Simulation summary

With r2SCAN meta-GGA, we obtain for NaSr3Mg8 (space group R3m) an electric field gradient Vzz at Na of 0.07 ×10²¹ V/m², a Na quadrupolar asymmetry parameter ηQ of 0.00, a magnitude of the Na quadrupole coupling constant of 0.170 MHz and a max. NQR freq. (Na) of 0.085 MHz.
Calculations on C8H12IN3 (space group P-1) with r²SCAN+rVV10 shifted to the HSE06 gap yield a long-wavelength limit of the optical refractive index n∞ of 1.69, a high-frequency relative permittivity of 2.87, an optical constant n at 589 nm of 1.72, a Δn (long-wavelength limit) of 0.103, a 589 nm birefringence of 0.111 and a Vd of 32.